First-principles data

crystal & space group & theory & mean free path of conduction electrons at 300 K with the r2SCAN meta-GGA [nm] \\
\hline
Al3Be4Y4Si & P-6m2 & phonons alone in r²SCAN, at 300 K & 3.9 \\
BiTl & P21/m & phonons alone in r²SCAN, at 300 K & 2.7 \\
K3LiTe & P-6m2 & phonons alone in r²SCAN, at 300 K & 25.0 \\
Pd5TlTe2 & I4/mmm & phonons alone in r²SCAN, at 300 K & 6.6 \\